Simulation summary

* monoclinic HfO2 in P21/c, Ca on Hf's site next to Ta on Hf's site, charge 0, spin 1/2, about C1 symmetry, nucleus: Hf with 7 O at 2.04 to 2.26 Å, 3.98 Å from the atom with the most spin: DD-PBE0 on HSE06 geometries (remark: this charge is never the stable one; the isotropic part lacks core polarization) isotropic ¹⁷⁷Hf hyperfine coupling a 7.47 MHz, axial ¹⁷⁷Hf hyperfine coupling b (A∥ = a + 2b) 3.24 MHz
* NiAl(110) (clean surface), Cl atom (bonded to W, and to Al of the surface; Cl-W 2.72 Å, Cl-surface Al 2.27 Å) of intact adsorbed WOCl4, coverage 1.08 per nm²: PBEsol ΔSCF on r2SCAN+rVV10 geometries (remark: its lab check passed, but had no case like this; partly dissociated, with a bond stretched by over 18%) core-level Cl 2p3/2 binding energy (from the Fermi level, calibrated to one measured line) 198.44 eV